Computed values

WC-type niobium(III) nitride by DFT (r2SCAN) → transmittance of daylight through a film 10 nm thick 28 %, plasmonic quality −ε1/ε2 at 532 nm 0.00, reflectance at 532 nm 44 %, contrast of the reflectance between polarisations at 532 nm 7 points
Na2ZnGe in Cmcm by DFT (r2SCAN) → transmittance of daylight through a film 10 nm thick 17 %, plasmonic quality −ε1/ε2 at 633 nm 0.00, reflectance at 633 nm 47 %, contrast of the reflectance between polarisations at 633 nm 12 points
BaRh2Ga2 in #70 by DFT (r2SCAN) → transmittance of daylight through a film 10 nm thick 29 %, plasmonic quality −ε1/ε2 at 633 nm 0.02, reflectance at 633 nm 54 %, contrast of the reflectance between polarisations at 633 nm 11 points, redness a* less yellowness b* -8.4
Y4Ge3 in #220 by DFT (r2SCAN) → transmittance of daylight through a film 10 nm thick 30.4 %, plasmonic quality −ε1/ε2 at 555 nm 0.00, reflectance at 555 nm 47 %, contrast of the reflectance between polarisations at 555 nm 0 points
ErCoC in #131 by DFT (r2SCAN) → transmittance of daylight through a film 10 nm thick 29 %, plasmonic quality −ε1/ε2 at 633 nm 0.00, reflectance at 633 nm 48 %, contrast of the reflectance between polarisations at 633 nm 12 points, mean ε2 of the transitions between bands from 800 to 2500 nm 29.6, mean absorption of a small sphere in water from 700 to 1350 nm 5.3 μm² per μm³
beta-disilver selenide by r²SCAN+rVV10 → transmittance of daylight through a film 10 nm thick 33 %, plasmonic quality −ε1/ε2 at 633 nm 0.00, reflectance at 633 nm 38 %, contrast of the reflectance between polarisations at 633 nm 2 points, mean ε2 of the transitions between bands from 800 to 2500 nm 3.74, mean absorption of a small sphere in water from 700 to 1350 nm 1.8 μm² per μm³
Hg5Te4S in #160 by r²SCAN+rVV10 → transmittance of daylight through a film 10 nm thick 38 %, plasmonic quality −ε1/ε2 at 1064 nm 0.00, reflectance at 1064 nm 32 %, contrast of the reflectance between polarisations at 1064 nm 0 points
WC-type ZrSe by DFT (r2SCAN) → transmittance of daylight through a film 10 nm thick 28 %, plasmonic quality −ε1/ε2 at 633 nm 0.00, reflectance at 633 nm 48 %, contrast of the reflectance between polarisations at 633 nm 8 points, mean ε2 of the transitions between bands from 800 to 2500 nm 16.7, mean absorption of a small sphere in water from 700 to 1350 nm 3.3 μm² per μm³
TaSe5 in #63 by r²SCAN+D4 → transmittance of daylight through a film 10 nm thick 57 %, width of the hyperbolic range of photon energy 0.13 eV, chroma C* 9, lightness L* 67, redness a* 3, yellowness b* 8
HfSe5 in Cmcm by r²SCAN+rVV10 → transmittance of daylight through a film 10 nm thick 39 %, plasmonic quality −ε1/ε2 at 633 nm 0.00, reflectance at 633 nm 47 %, contrast of the reflectance between polarisations at 633 nm 36 points
BaBi2O5 in #63 by DFT (r2SCAN) → transmittance of daylight through a film 10 nm thick 87 %, plasmonic quality −ε1/ε2 at 633 nm 0.00, reflectance at 633 nm 31 %, contrast of the reflectance between polarisations at 633 nm 57 points, mean ε2 of the transitions between bands from 800 to 2500 nm 10.3, mean absorption of a small sphere in water from 700 to 1350 nm 6.3 μm² per μm³
Ag2CuAsSe4 in #82 by DFT (r2SCAN) → transmittance of daylight through a film 10 nm thick 56 %, plasmonic quality −ε1/ε2 at 633 nm 0.00, reflectance at 633 nm 24 %, contrast of the reflectance between polarisations at 633 nm 5 points, redness a* less yellowness b* 7.9